DFT results

* AgCuAu2Sn2(010) (Cmme), 6.6 Å film: PBEsol surface energy per unit area 0.74 J/m²
* Ca2In3 (Fdd2), (100) surface, 5.4 Å film: r2SCAN surface energy per unit area 0.72 J/m²
* MgNi3 (P63/mmc), (10-10) surface, 8.9 Å film: EAM (force field) surface energy per unit area 0.70 J/m²
* La2PTe(11-20) (R3m), 17.0 Å film: HSE06 (remark: doubtful: it includes the strain energy of another functional's geometry) surface energy per unit area 0.94 J/m²